the Σ65 (11 3 0)[001] symmetric tilt grain boundary in bcc W
functional: LAK + Landauer transport
remark: the same calculation in r2SCAN missed its lab check
specific resistance: 1.13 fΩ m²
mean electron reflection probability: 46.5 %
Landauer conductance per area: 0.4128 ×10¹⁵ S/m²

asymmetric 35.4° grain boundary (1 -4 1)/(-11 -4 5) (Σ27) in fcc Rh
functional: PBEsol + Landauer transport
remark: the same calculation in r2SCAN missed its lab check
specific resistance: 0.456 fΩ m²
mean electron reflection probability (incident from the (1 -4 1) grain): 51.8 %
mean electron reflection probability (incident from the (-11 -4 5) grain): 51.4 %
Landauer conductance per area: 1.132 ×10¹⁵ S/m²

CoSi/O/CoSi stack ((001)-oriented B20 leads, 2.6 O atoms/nm²), listed from the bottom up, close-packed rows parallel
functional: r2SCAN + Landauer transport
remark: this method missed its lab check on sharp joins of pure metals; an idealized interface; may not be converged; sensitive to the cell, as the crystal has few channels
specific resistance: 32.3 fΩ m²
mean electron reflection probability: 68.0 %
Landauer conductance per area: 0.02106 ×10¹⁵ S/m²

(201) twin boundary in the C54 phase of TiSi2, with a the shortest axis and c the longest
functional: r2SCAN + Landauer transport
remark: this method missed its lab check on pure metals' clean boundaries
specific resistance: 2.29 fΩ m²
mean electron reflection probability: 60.2 %
Landauer conductance per area: 0.2632 ×10¹⁵ S/m²

the asymmetric 64° grain boundary (7 -5 10)/(3 -1 22) in C11b WSi2
functional: PBEsol with spin–orbit coupling + Landauer transport
remark: the same calculation in r2SCAN missed its lab check on pure metals' clean boundaries; a lower structure may exist; sensitive to the cell, as the crystal has few channels
specific resistance: 13.5 fΩ m²
mean electron reflection probability (incident from the (7 -5 10) grain): 66.8 %
mean electron reflection probability (incident from the (3 -1 22) grain): 68.9 %
Landauer conductance per area: 0.05012 ×10¹⁵ S/m²

Σ39 (752)[-111] symmetric tilt grain boundary in bcc Mo
functional: r2SCAN + Landauer transport
remark: this method missed its lab check
specific resistance: 0.800 fΩ m²
mean electron reflection probability: 48.7 %
Landauer conductance per area: 0.6085 ×10¹⁵ S/m²

antiphase boundary on (1 1 0) with displacement vector 1/2[1 -1 0] in L12 Al3Li
functional: PBEsol + Landauer transport
remark: the same calculation in r2SCAN missed its lab check on pure metals' clean boundaries
specific resistance: 0.187 fΩ m²
mean electron reflection probability: 15.1 %
Landauer conductance per area: 0.8047 ×10¹⁵ S/m²

the asymmetric 70.5° tilt grain boundary about [110], (0 0 1)/(-2 2 1) in CsCl-type NiAl
functional: LAK + Landauer transport
remark: the same calculation in r2SCAN missed its lab check on pure metals' clean boundaries
specific resistance: 0.773 fΩ m²
mean electron reflection probability (incident from the (0 0 1) grain): 41.7 %
mean electron reflection probability (incident from the (-2 2 1) grain): 46.3 %
Landauer conductance per area: 0.5685 ×10¹⁵ S/m²

Pd3Si-terminated Fe2P-type Pd2Si(0001) / 7.4 Cl atoms per nm² / Pd3Si2-terminated Fe2P-type Pd2Si(0001) junction, listed from the bottom up, close-packed rows parallel, the two leads aligned
functional: PBEsol + Landauer transport
remark: the same calculation in r2SCAN missed its lab check on sharp joins of pure metals; an idealized interface
specific resistance: 7.43 fΩ m²
mean electron reflection probability: 77.8 %
Landauer conductance per area: 0.1048 ×10¹⁵ S/m²

the asymmetric 48.6° grain boundary (2 -5 0)/(-14 -1 8) (Σ87) in CsCl-type RuAl
functional: r2SCAN + Landauer transport
remark: this method missed its lab check on pure metals' clean boundaries; a form of nearly equal energy has another resistance
specific resistance: 1.64 fΩ m²
mean electron reflection probability (incident from the (2 -5 0) grain): 68.4 %
mean electron reflection probability (incident from the (-14 -1 8) grain): 68.8 %
Landauer conductance per area: 0.4187 ×10¹⁵ S/m²

Σ17(223)[1-10] STGB in fcc Cu
functional: LAK + Landauer transport
remark: the same calculation in r2SCAN missed its lab check
specific resistance: 0.142 fΩ m²
mean electron reflection probability: 13.7 %
Landauer conductance per area: 0.9632 ×10¹⁵ S/m²

Ti(hcp)/Mo(bcc) interface in the (0001)/(110) orientation, listed from the bottom up, matched at 14:15 surface cells, strained by up to 0.7%, close-packed rows parallel
functional: LDA + Landauer transport
remark: the same calculation in r2SCAN missed its lab check; an idealized interface; may not be converged; its magnetic state is unsure
specific resistance: 2.33 fΩ m²
mean electron reflection probability (incident from the lower Ti): 59.8 %
mean electron reflection probability (incident from the upper Mo): 76.1 %
Landauer conductance per area: 0.2910 ×10¹⁵ S/m²

Σ9 (114)[1-10] symmetric tilt grain boundary in rock-salt TiN
functional: r2SCAN + Landauer transport
remark: this method missed its lab check on pure metals' clean boundaries; may not be converged
specific resistance: 2.10 fΩ m²
mean electron reflection probability: 71.6 %
Landauer conductance per area: 0.3404 ×10¹⁵ S/m²

bcc Mo(110) / D023 Al3Zr(114) junction, listed from the bottom up, matched at 16:2 surface cells, strained by up to 1.9%, each crystal's close-packed rows turned from the last one's by 15°
functional: r2SCAN + Landauer transport
remark: this method missed its lab check on sharp joins of pure metals; an idealized interface
specific resistance: 2.07 fΩ m²
mean electron reflection probability (incident from the lower Mo): 76.9 %
mean electron reflection probability (incident from the upper Al3Zr): 31.5 %
Landauer conductance per area: 0.2617 ×10¹⁵ S/m²

(20-25)[1-210] STGB in hcp Re
functional: r2SCAN + Landauer transport
remark: this method missed its lab check; a lower structure may exist
specific resistance: 0.892 fΩ m²
mean electron reflection probability: 54.8 %
Landauer conductance per area: 0.6141 ×10¹⁵ S/m²

Σ7 (321)[-111] symmetric tilt grain boundary in fcc Ir
functional: LAK + Landauer transport
remark: the same calculation in r2SCAN missed its lab check
specific resistance: 0.819 fΩ m²
mean electron reflection probability: 61.8 %
Landauer conductance per area: 0.7541 ×10¹⁵ S/m²

the D023 Al3Zr(114) / 7.7 O atoms per nm² / D023 Al3Zr(114) junction, listed from the bottom up, close-packed rows parallel, the two leads aligned
functional: r2SCAN + Landauer transport
remark: this method missed its lab check on sharp joins of pure metals; an idealized interface
specific resistance: 2.57 fΩ m²
mean electron reflection probability: 49.5 %
Landauer conductance per area: 0.1926 ×10¹⁵ S/m²

the Σ3 (110) twist grain boundary in CsCl-type IrAl
functional: r2SCAN + Landauer transport
remark: this method missed its lab check on pure metals' clean boundaries; may not be converged
specific resistance: 10.9 fΩ m²
mean electron reflection probability: 77.1 %
Landauer conductance per area: 0.07069 ×10¹⁵ S/m²

the asymmetric 71° grain boundary (1 0 1)/(-4 3 -5) in D022 Al3Ti
functional: LAK + Landauer transport
remark: the same calculation in r2SCAN missed its lab check on pure metals' clean boundaries
specific resistance: 2.70 fΩ m²
mean electron reflection probability (incident from the (1 0 1) grain): 59.9 %
mean electron reflection probability (incident from the (-4 3 -5) grain): 57.7 %
Landauer conductance per area: 0.2176 ×10¹⁵ S/m²

Σ7 (21-30)[0001] symmetric tilt grain boundary in hcp Hf
functional: r2SCAN + Landauer transport
remark: this method missed its lab check
specific resistance: 3.13 fΩ m²
mean electron reflection probability: 61.8 %
Landauer conductance per area: 0.1974 ×10¹⁵ S/m²

(43-72) twinning boundary in Ru (hcp)
functional: LAK + Landauer transport
remark: the same calculation in r2SCAN missed its lab check
specific resistance: 0.611 fΩ m²
mean electron reflection probability: 48.1 %
Landauer conductance per area: 0.7878 ×10¹⁵ S/m²

the asymmetric 54.0° grain boundary (-2 -11 8)/(-4 -1 2) (Σ63) in fluorite CoSi2
functional: LAK + Landauer transport
remark: the same calculation in r2SCAN missed its lab check on pure metals' clean boundaries; may depend on the cell's size
specific resistance: 2.35 fΩ m²
mean electron reflection probability (incident from the (-2 -11 8) grain): 65.2 %
mean electron reflection probability (incident from the (-4 -1 2) grain): 65.3 %
Landauer conductance per area: 0.2774 ×10¹⁵ S/m²

the L10 TiAl(101) / 4 atomic planes of hcp Ru(0001) / L10 TiAl(101) junction, listed from the bottom up, matched at 2:4:2 surface cells, strained by up to 2.7%, close-packed rows parallel, the two leads aligned
functional: r2SCAN + Landauer transport
remark: this method missed its lab check on sharp joins of pure metals; an idealized interface; may not be converged; its magnetic state is unsure
specific resistance: 1.79 fΩ m²
mean electron reflection probability: 60.4 %
Landauer conductance per area: 0.3377 ×10¹⁵ S/m²

CsCl-type RuAl(110) / Si-terminated fluorite NiSi2(111) junction, listed from the bottom up, strained by up to 1.4%, each crystal's close-packed rows turned from the last one's by 9°
functional: PBEsol + Landauer transport
remark: the same calculation in r2SCAN missed its lab check on sharp joins of pure metals; an idealized interface
specific resistance: 2.97 fΩ m²
mean electron reflection probability (incident from the lower RuAl): 82.5 %
mean electron reflection probability (incident from the upper NiSi2): 60.1 %
Landauer conductance per area: 0.2399 ×10¹⁵ S/m²